Simulation summary

When Cl at the asymmetric 60° grain boundary (-9 3 4)/(-5 -1 20) in C11b MoSi2 (lowest arrangement found, 3.32 solute atoms per nm²) is calculated with r2SCAN (remark: the solute changed the boundary's structure; a lower structure may exist), the nearest-neighbor Cl-Mo distance (shortest) is 2.41 Å, the mean QTAIM charge of the Cl solute atoms is -0.64 e and the average Voronoi volume of the Cl solute atoms is 19.1 Å³.